Crystal & Symmetry & Method & Result \\
\hline
Fe4Ni3Pd & Pmma & r2SCAN & average atomic basin volume of iron from Bader analysis 10.8 Å3; average atomic basin volume of nickel from Bader analysis 12.0 Å3; average atomic basin volume of palladium from Bader analysis 15.7 Å3 \\
rhombohedral BiAlO3 & R3c & r2SCAN & 11 component of the elastic stiffness tensor in Voigt notation 311 GPa; 12 component of the elastic stiffness tensor in Voigt notation 111 GPa; 13 component of the elastic stiffness tensor in Voigt notation 35.7 GPa; 33 component of the elastic stiffness tensor in Voigt notation 240 GPa; 44 component of the elastic stiffness tensor in Voigt notation 54.8 GPa; 14 component of the elastic stiffness tensor in Voigt notation 40.4 GPa \\
Hf2Zn & I4/mmm & r2SCAN & shear modulus G 65.3 GPa; Young's modulus E 165 GPa; transverse contraction ratio 0.27; volumetric mass density 12 g/cm3; bulk modulus under hydrostatic loading 118 GPa; universal anisotropy 1.4 \\
ZnScVO4 & C2/m & r2SCAN+U & distance to the convex hull 30 meV/atom; volumetric mass density 4.76 g/cm3 \\